r²SCAN run on Sr4Ca4MgAg3 (P1) finished: formation energy = -0.15 eV/atom
LAK run on SrScAgSSe2 (Cmcm) (remark: doubtful: it includes the strain energy of another functional's geometry) finished: formation energy = -1.57 eV/atom